Simulation summary

Crystal, Symmetry, Theory, Volume [Å^3/atom]
monoclinic Mo5NbTi2, "C2/m, monoclinic", r2SCAN+SOC, 15.9
trigonal V2ZrS3Se3, "P3m1, trigonal", rVV10, 21.2